When rhombohedral CHf2 (R-3m) is calculated with phonons alone in PBEsol, at 300 K, the electron mean free path at 300 K is 6.5 nm.
We ran phonons alone in PBEsol, at 300 K on CaTh3As4 (Pm-3m) and found that its electron mean free path at 300 K is 12.2 nm.